Computed values

Crystal  Case  Functional  Remark  ΔE vs. polar Pca21 film [meV per formula unit]
barium-doped ZrO₂, antipolar orthorhombic phase (Pbca), 3.12% of cation sites doped, 1.56% of oxygen sites vacant as compensation  Zr₃₁BaO₆₃ SQS supercell, one configuration, matched to the polar phase's (111) plane at 0% biaxial strain, own lowest-energy orientation  HSE06 on r2SCAN+rVV10 geometries  not checked against measurements  -8.2
orthorhombic Pca2₁ HfO₂  pinned to the (011) surface mesh of the polar phase at +1% biaxial strain, own lowest-energy film orientation  DFT-LDA  not checked against measurements  0.0
charge-compensated Y-doped tetragonal Hf₀.₅Zr₀.₅O₂ (P42/nmc) with Y on 6.25% of cation sites and vacancies on 1.56% of O sites  Hf₁₅Zr₁₅Y₂O₆₃ SQS supercell, one configuration, matched to the polar phase's (001) plane at 0% biaxial strain, own lowest-energy orientation  DFT-LDA  the same calculation in r2SCAN+rVV10 missed its lab check; the tetragonal cell is distorted, and is tetragonal only on average  19.3
charge-compensated Al-doped tetragonal HfO₂ (P42/nmc) with Al on 6.25% of cation sites and vacancies on 1.56% of O sites  Hf₃₀Al₂O₆₃ SQS supercell, one configuration, matched to the polar phase's (001) plane at 0% biaxial strain, own lowest-energy orientation  GGA-PBEsol  the same calculation in r2SCAN+rVV10 missed its lab check; the tetragonal cell is distorted, and is tetragonal only on average  25.7
monoclinic P21/c phase of HfO₂ with 1.56% uncompensated vacancies on the O sublattice  coherent with the polar phase's (111) plane at 0% biaxial strain, in its own energetically preferred orientation, Hf₃₂O₆₃ simulation cell  DFT-LDA  not checked against measurements; the monoclinic phase is strongly distorted  62.4
Hf₀.₅Zr₀.₅O₂ in the antipolar Pbca structure with a cation-site Ti doping level of 6.25%  Hf₁₅Zr₁₅Ti₂O₆₄ SQS supercell, one configuration, matched to the polar phase's (111) plane at -2% biaxial strain, own lowest-energy orientation  HSE06 on r2SCAN+rVV10 geometries  not checked against measurements  -17.9
aluminum-doped Hf₀.₅Zr₀.₅O₂, antipolar orthorhombic phase (Pbca), 6.25% of cation sites doped, 1.56% of oxygen sites vacant as compensation  Hf₁₅Zr₁₅Al₂O₆₃ SQS supercell, one configuration, matched to the polar phase's (111) plane at -2% biaxial strain, own lowest-energy orientation  r2SCAN+rVV10  not checked against measurements; the polar phase is strongly distorted  6.4
non-polar Pbcn phase of HfO₂ with 3.12% of the cations replaced by Mg and 1.56% of the O sites vacant for charge compensation  Hf₃₁MgO₆₃ SQS supercell, one configuration, matched to the polar phase's (001) plane at -1% biaxial strain, own lowest-energy orientation  GGA-PBEsol  not checked against measurements  66.9